Calculations on SnSi5C3Ge3 (P3m1) (+1% uniaxial strain along [0001]) with GFN1-xTB (tight binding) yield a volume of 17.3 Å³ per atom. Calculations on Al3Ni2 (P4/mmm, No. 123) with vdW-DF-cx yield a volume of 12.9 Å³ per atom. With DFT-r2SCAN, we obtain for TaSi2C3 (P3m1, No. 156) an a-axis lattice constant of 3.172 Å, a c of 16.00 Å, a mass per unit volume of 6.507 g/cm³, a mean nearest-neighbour (NN) spacing of 1.937 Å, a minimum first-shell distance around Ta of 2.028 Å and a d_max from Ta to its first coordination shell of 2.156 Å. Calculations on Al3P2As (I-4m2, No. 119) with DFT-PBE (remark: without LO-TO splitting) yield an ω_max(Γ) of 430 1/cm.